r2SCAN on HSE06 geometries gives Li on Mg's site in MgO (Fm-3m) (charge 0, spin 1/2, about C4v symmetry, nucleus: Mg with 6 O at 2.01 to 2.21 Å, 2.21 Å from the atom with the most spin) (remark: HSE06, which gave the structure, may spread the hole too far; the isotropic part lacks core polarization) a ²⁵Mg isotropic hyperfine coupling constant of 3.61 MHz and an anisotropic ²⁵Mg hyperfine coupling constant b (A∥ = a + 2b) of -0.42 MHz.